With harmonic transition-state theory on r²SCAN+rVV10//rev-vdW-DF2, we obtain for the reaction Ni(CH2CHCH2)(Cp)* → Ni(CH2CHCH)(Cp)* + H* on Ni/Si-terminated NiSi(111) precovered with 5.2 Cl per nm² (1.16 nm² of surface per periodic cell) (remark: the same calculation in rev-vdW-DF2 missed its lab check on clean surfaces' barriers; the layer rearranges into a higher form than its reference, and a lower one may exist; the search may have missed a lower arrangement of the layer; the barrier may be too low, as DFT didn't follow the whole path; may be too fast, as any rise to the separated fragments isn't counted) a log10 kf(200 °C) in s⁻¹ of 6.4, a log10 kf(300 °C) in s⁻¹ of 7.3 and a log10 kf(400 °C) in s⁻¹ of 7.9.

Calculations on a pair made of Sc at the Hf position and Ti at the Hf position (Sc_Hf–Ti_Hf) in HfO2 (Pca2_1) (charge 0, spin 1/2, about C1 symmetry, nucleus: O with 3 Hf at 2.13 to 2.21 Å and 1 Ti at 2.28 Å, 2.61 Å from the atom with the most spin) with HSE (remark: a lower, rearranged state exists; the electron may be partly the host's own) yield a p-projected spin magnetization within the atom's PAW sphere of 0.034 electrons.

Calculations on Ag at the interface of a Σ13 (431)[-111] symmetric tilt bicrystal of fcc Cu (substituted for Cu, areal solute concentration 3.07 atoms/nm²) with r²SCAN + Landauer transport (remark: this method missed its lab check on pure metals' clean boundaries; may not be converged) yield an increase in resistance-area product over the clean boundary of 0.027 fΩ m², a specific resistance (resistance × area) of 0.169 fΩ m², an average reflection probability R of 16.3 % and a Landauer conductance per unit area of 0.9678 ×10¹⁵ S/m².

Calculations on the aqueous conversion of [Cu(C2H2N3)(C2H3N3)(H2O)3]⁺ (square pyramidal, doublet, ligand bound by 2 ring N, protonated at ring N) to [Cu(C2H2N3)(C2H3N3)(H2O)4]⁺ (octahedral, doublet, ligand bound by 2 ring N, protonated at ring N) (balanced by liquid water; ligand, in any protonation state: 1,2,4-triazole) with LC-ωPBE-D3(BJ)/SMD//B3LYP-D4 with no outer waters (remark: not checked against measurements) yield a standard Gibbs free energy change at 25 °C of 12.0 kJ mol⁻¹.